DFT results

Compound; Symmetry; System; Functional; Remark; Result
magnesium tin nitride (MgSnN2); I-42d, no. 122; Co-for-Sn substitution; r2SCAN with HSE06 band edges; -; "zero phonon line (electron capture at charge +2) 1.82 eV; relaxation energy (electron capture at charge +2) 0.30 eV; mean phonon energy (electron capture at charge +2) 78 meV; emission peak if radiative (electron capture at charge +2) 1.52 eV; emission width at 300 K (electron capture at charge +2) 0.38 eV"
LiVO2(TeO3); P212121, no. 19; antisite vanadium on the Te sublattice; r2SCAN with HSE06 band edges; -; "zero phonon line (hole capture at charge 0) 2.57 eV; relaxation energy (hole capture at charge 0) 0.76 eV; mean phonon energy (hole capture at charge 0) 75 meV; emission peak if radiative (hole capture at charge 0) 1.81 eV; emission width at 300 K (hole capture at charge 0) 0.59 eV"
Pb3ZrTi2O9; Pmm2, no. 25; Eu-for-Pb substitution, site 1a at 0 0 0; r2SCAN with HSE06 band edges; -; zero phonon line (electron capture at charge +1) 1.71 eV
Zr3O3N2; Cmcm, no. 63; Nb-for-Zr substitution, site 8f at 0 0.14 0.56; r2SCAN with HSE06 band edges; further charges may be stable; "zero phonon line (hole capture at charge 0) 3.36 eV; relaxation energy (hole capture at charge 0) 0.62 eV; mean phonon energy (hole capture at charge 0) 83 meV; lower bound on the Huang Rhys factor (hole capture at charge 0) 7.4; classical barrier to nonradiative capture (hole capture at charge 0) 3.02 eV; emission peak if radiative (hole capture at charge 0) 2.74 eV"
RbZn2(HPO4)(PO4); P-1; interstitial Zn; r2SCAN with HSE06 band edges; further charges may be stable; "zero phonon line (electron capture at charge +1) 3.02 eV; relaxation energy (electron capture at charge +1) 1.93 eV; emission peak if radiative (electron capture at charge +1) 1.09 eV; emission width at 300 K (electron capture at charge +1) 0.84 eV"
scheelite-type yttrium vanadate; -; vanadium self-interstitial; r2SCAN with HSE06 band edges; -; "zero phonon line (hole capture at charge +2) 2.27 eV; relaxation energy (hole capture at charge +2) 0.75 eV; mean phonon energy (hole capture at charge +2) 66 meV; lower bound on the Huang Rhys factor (hole capture at charge +2) 11.3; classical barrier to nonradiative capture (hole capture at charge +2) 0.77 eV; emission peak if radiative (hole capture at charge +2) 1.52 eV"
Ca6HfO8; Fm-3m; Nb on Hf's site; r2SCAN with HSE06 band edges; -; "zero phonon line (hole capture at charge 0) 4.56 eV; relaxation energy (hole capture at charge 0) 1.17 eV; mean phonon energy (hole capture at charge 0) 68 meV; emission peak if radiative (hole capture at charge 0) 3.39 eV; emission width at 300 K (hole capture at charge 0) 0.71 eV"
magnesium metagermanate ilmenite; -; O self-interstitial; r2SCAN with HSE06 band edges; further charges may be stable; "zero phonon line (electron capture at charge +1) 4.20 eV; relaxation energy (electron capture at charge +1) 1.24 eV; mean phonon energy (electron capture at charge +1) 86 meV; lower bound on the Huang Rhys factor (electron capture at charge +1) 14.4; classical barrier to nonradiative capture (electron capture at charge +1) 1.77 eV; emission peak if radiative (electron capture at charge +1) 2.96 eV"
TiGeO4; Cmmm; Cl on O's site, site 4h at 0.2 0 0.5; r2SCAN with HSE06 band edges; further charges may be stable; "zero phonon line (hole capture at charge 0) 2.75 eV; relaxation energy (hole capture at charge 0) 0.70 eV; mean phonon energy (hole capture at charge 0) 75 meV; lower bound on the Huang Rhys factor (hole capture at charge 0) 9.3; classical barrier to nonradiative capture (hole capture at charge 0) 1.51 eV; emission peak if radiative (hole capture at charge 0) 2.05 eV"
MgZn2(AsO4)2; P21/c; V on Mg's site; r2SCAN with HSE06 band edges; further charges may be stable; "zero phonon line (electron capture at charge +2) 3.09 eV; relaxation energy (electron capture at charge +2) 1.05 eV; mean phonon energy (electron capture at charge +2) 84 meV; emission peak if radiative (electron capture at charge +2) 2.04 eV; emission width at 300 K (electron capture at charge +2) 0.72 eV"
ZrGe2O6; C2/c; Sb on Ge's site; r2SCAN with HSE06 band edges; -; "zero phonon line (electron capture at charge 0) 3.14 eV; relaxation energy (electron capture at charge 0) 1.93 eV; mean phonon energy (electron capture at charge 0) 54 meV; lower bound on the Huang Rhys factor (electron capture at charge 0) 35.8; classical barrier to nonradiative capture (electron capture at charge 0) 0.19 eV; emission peak if radiative (electron capture at charge 0) 1.20 eV"
Ba2MgB6O12; R-3, no. 148; O self-interstitial; r2SCAN with HSE06 band edges; further charges may be stable; zero phonon line (electron capture at charge 0) 4.39 eV
tetragonal lead(II) titanate; P4mm, no. 99; Ti self-interstitial; DD-RSH-CAM; -; "zero phonon line (electron capture at charge +4) 2.23 eV; relaxation energy (electron capture at charge +4) 1.34 eV; mean phonon energy (electron capture at charge +4) 49 meV; classical barrier to nonradiative capture (electron capture at charge +4) 0.15 eV; emission peak if radiative (electron capture at charge +4) 0.89 eV"
MgSeO3; Pnma; Cu on Mg's site; r2SCAN with HSE06 band edges; -; "zero phonon line (hole capture at charge -1) 2.81 eV; relaxation energy (hole capture at charge -1) 0.78 eV; mean phonon energy (hole capture at charge -1) 55 meV; emission peak if radiative (hole capture at charge -1) 2.03 eV; emission width at 300 K (hole capture at charge -1) 0.55 eV"
SrSc2(SeO3)4; P-1, no. 2; antisite Sc on the Sr sublattice; r2SCAN with HSE06 band edges; -; "zero phonon line (electron capture at charge 0) 2.82 eV; relaxation energy (electron capture at charge 0) 1.25 eV; mean phonon energy (electron capture at charge 0) 59 meV; classical barrier to nonradiative capture (electron capture at charge 0) 0.49 eV; emission peak if radiative (electron capture at charge 0) 1.57 eV; emission width at 300 K (electron capture at charge 0) 0.71 eV"
BaLa2O4; Fd-3m, no. 227; vanadium-for-La substitution; r2SCAN with HSE06 band edges; further charges may be stable; "zero phonon line (hole capture at charge +1) 2.80 eV; relaxation energy (hole capture at charge +1) 1.36 eV; emission peak if radiative (hole capture at charge +1) 1.44 eV; emission width at 300 K (hole capture at charge +1) 0.76 eV"
β-Ga2O3; C2/m; interstitial Pd; r2SCAN with HSE06 band edges; further charges may be stable; "zero phonon line (hole capture at charge +1) 2.09 eV; relaxation energy (hole capture at charge +1) 1.10 eV; mean phonon energy (hole capture at charge +1) 48 meV; lower bound on the Huang Rhys factor (hole capture at charge +1) 22.8; classical barrier to nonradiative capture (hole capture at charge +1) 0.23 eV; emission peak if radiative (hole capture at charge +1) 1.00 eV"
Sr2BiV3O11; P-1, no. 2; antisite vanadium on the Bi sublattice; r2SCAN with HSE06 band edges; further charges may be stable; "zero phonon line (hole capture at charge 0) 2.17 eV; relaxation energy (hole capture at charge 0) 0.79 eV; mean phonon energy (hole capture at charge 0) 85 meV; lower bound on the Huang Rhys factor (hole capture at charge 0) 9.3; classical barrier to nonradiative capture (hole capture at charge 0) 0.60 eV; emission peak if radiative (hole capture at charge 0) 1.38 eV"
Sr2NbN3; C2/c; interstitial Nb; r2SCAN with HSE06 band edges; -; zero phonon line (electron capture at charge +3) 1.76 eV
SrBi6O4(PO4)4; P-1, no. 2; vanadium-for-Bi substitution, site 2i at 0.33 0.13 0.51; r2SCAN with HSE06 band edges; -; "zero phonon line (hole capture at charge 0) 2.48 eV; relaxation energy (hole capture at charge 0) 1.20 eV; mean phonon energy (hole capture at charge 0) 67 meV; lower bound on the Huang Rhys factor (hole capture at charge 0) 18.1; classical barrier to nonradiative capture (hole capture at charge 0) 0.34 eV; emission peak if radiative (hole capture at charge 0) 1.28 eV"
KNaSmTaO5; P4/nmm, no. 129; W-for-Ta substitution; r2SCAN with HSE06 band edges; -; "zero phonon line (hole capture at charge 0) 3.95 eV; relaxation energy (hole capture at charge 0) 1.27 eV; mean phonon energy (hole capture at charge 0) 73 meV; emission peak if radiative (hole capture at charge 0) 2.68 eV; emission width at 300 K (hole capture at charge 0) 0.76 eV"
galena (PbS); Fm-3m; interstitial Cr; hybrid DFT (HSE06); further charges may be stable; "zero phonon line (electron capture at charge +2) 0.44 eV; relaxation energy (electron capture at charge +2) 0.42 eV; mean phonon energy (electron capture at charge +2) 21 meV; lower bound on the Huang Rhys factor (electron capture at charge +2) 19.8; classical barrier to nonradiative capture (electron capture at charge +2) 0.00 eV"
La2GaN3; C2/c, no. 15; antisite Ga on the La sublattice, site 8f at 0.24 0.21 0.85; r2SCAN with HSE06 band edges; -; "zero phonon line (hole capture at charge -1) 2.03 eV; relaxation energy (hole capture at charge -1) 0.71 eV; mean phonon energy (hole capture at charge -1) 43 meV; lower bound on the Huang Rhys factor (hole capture at charge -1) 16.6; classical barrier to nonradiative capture (hole capture at charge -1) 0.61 eV; emission peak if radiative (hole capture at charge -1) 1.32 eV"
MoTeO6; R-3, no. 148; Tb-for-Mo substitution; r2SCAN with HSE06 band edges; -; "zero phonon line (electron capture at charge +2) 1.54 eV; relaxation energy (electron capture at charge +2) 1.12 eV; mean phonon energy (electron capture at charge +2) 57 meV; classical barrier to nonradiative capture (electron capture at charge +2) 0.04 eV"
m-zirconium(IV) oxide; -; Ti in an interstitial position; DD-RSH-CAM; -; "zero phonon line (hole capture at charge +3) 3.16 eV; relaxation energy (hole capture at charge +3) 1.41 eV; mean phonon energy (hole capture at charge +3) 68 meV; lower bound on the Huang Rhys factor (hole capture at charge +3) 20.8; classical barrier to nonradiative capture (hole capture at charge +3) 0.55 eV; emission peak if radiative (hole capture at charge +3) 1.75 eV"
ordered MgTe0.25Se0.75; R3m, no. 160; Te self-interstitial; r2SCAN+rVV10 with HSE06 band edges; further charges may be stable; zero phonon line (hole capture at charge -2) 1.46 eV
ringwoodite (dimagnesium silicate); -; N-for-O substitution; r2SCAN with HSE06 band edges; -; zero phonon line (electron capture at charge 0) 3.51 eV
lanthanum zinc titanate (La2ZnTiO6); P21/c, no. 14; vanadium-for-Zn substitution; r2SCAN with HSE06 band edges; further charges may be stable; "zero phonon line (electron capture at charge +3) 2.62 eV; relaxation energy (electron capture at charge +3) 0.81 eV; mean phonon energy (electron capture at charge +3) 71 meV; lower bound on the Huang Rhys factor (electron capture at charge +3) 11.4; classical barrier to nonradiative capture (electron capture at charge +3) 1.01 eV; emission peak if radiative (electron capture at charge +3) 1.81 eV"
barium zinc diphosphate (BaZnP2O7); P-1, no. 2; Ba self-interstitial; r2SCAN with HSE06 band edges; further charges may be stable; "zero phonon line (hole capture at charge +1) 3.37 eV; relaxation energy (hole capture at charge +1) 0.71 eV; emission peak if radiative (hole capture at charge +1) 2.66 eV; emission width at 300 K (hole capture at charge +1) 0.69 eV"
zinc-blende Ge0.5Si0.5; -; Mg-for-Ge substitution; hybrid DFT (HSE06); further charges may be stable; "zero phonon line (electron capture at charge 0) 0.72 eV; relaxation energy (electron capture at charge 0) 0.14 eV; mean phonon energy (electron capture at charge 0) 37 meV; emission peak if radiative (electron capture at charge 0) 0.58 eV; emission width at 300 K (electron capture at charge 0) 0.22 eV"
orthorhombic strontium hafnium oxide; Pnma, no. 62; Nb-for-Hf substitution; r2SCAN with HSE06 band edges; further charges may be stable; "zero phonon line (hole capture at charge 0) 4.49 eV; relaxation energy (hole capture at charge 0) 1.04 eV; mean phonon energy (hole capture at charge 0) 83 meV; emission peak if radiative (hole capture at charge 0) 3.44 eV; emission width at 300 K (hole capture at charge 0) 0.72 eV"